First-principles data

freestanding anatase (I41/amd) TiO2 (001) slab with 6 cation layers, double-sided adsorption, 1 H2O per side per (2×2) cell of 57 Å² by PBEsol on r2SCAN+rVV10 geometries (remark: not checked against measurements; these methods wrongly put other TiO2 phases below rutile) -> energy relative to the bulk rutile (P42/mnm) phase and free H2O at 0 K 146.7 meV per cation, energy of the crystal that it was cut from relative to the bulk rutile (P42/mnm) phase -63.4 meV per cation